Calculated properties

With LAK on r2SCAN geometries, we obtain for an O atom (neighbours Ga at 1.88 Å (which has 4 O), Ga at 1.92 Å (4 O), In at 2.25 Å (5 O); H at 2.25 Å; 2.25 Å from the defect) at interstitial H (charge -1; as H on metal; nearest metals Ga at 1.7 Å, In at 1.8 Å, Ga at 2.3 Å, In at 2.8 Å and Ga at 3.6 Å) in amorphous InGaO_x (In/Ga = 1/5) (remark: such values missed their lab check; a learned potential made the glass; usually not the lowest form at this charge) a C_Q(¹⁷O) of 6.13 MHz and a quadrupole asymmetry parameter η of 0.14. Calculations on an O atom (bonded to 1 Ga and 2 Zn; 2.98 Å from the defect) at an O vacancy (charge +2; the missing O was bonded to 2 Ga and 1 Zn; nearest metals Ga at 2.3 Å, Zn at 2.3 Å, Ga at 2.4 Å, Ga at 3.1 Å and Ga at 3.4 Å) in amorphous GaZnO_x (Ga/Zn = 2/1) with HSE06 on r2SCAN geometries (remark: such values missed their lab check; a learned potential made the glass; the sign means little, as η is near 1) yield a C_Q(¹⁷O) of -3.90 MHz. Calculations on an O atom (bonded to 1 In and 2 Ga; 3.20 Å from the defect) at an O vacancy holding one H (charge -1; as H on metal; the missing O was bonded to 1 In and 2 Ga; nearest metals In at 1.5 Å, Ga at 2.1 Å, Ga at 2.1 Å, In at 3.2 Å and Ga at 3.4 Å) in amorphous InGaO_x (In/Ga = 2/1) with LAK on r2SCAN geometries (remark: such values missed their lab check; a learned potential made the glass; the structure isn't a minimum in HSE06; it may ionize in a larger cell; metals trap two of the electrons, and in HSE06 such forms are almost never as stable as charge +1) yield a C_Q(¹⁷O) of 5.02 MHz. With HSE06 on r2SCAN geometries, we obtain for an O atom (bonded to 2 In and 1 Ga; to 1 In and 2 Ga without the defect; 3.01 Å from the defect) at an O vacancy (charge 0; the missing O was bonded to 3 Ga; nearest metals Ga at 1.4 Å, Ga at 1.6 Å, Ga at 2.3 Å, In at 3.2 Å and In at 3.7 Å) in amorphous InGaO_x (In/Ga = 1/2) (remark: such values missed their lab check; a learned potential made the glass; includes a lasting rearrangement of the glass) a C_Q(¹⁷O) of 2.94 MHz.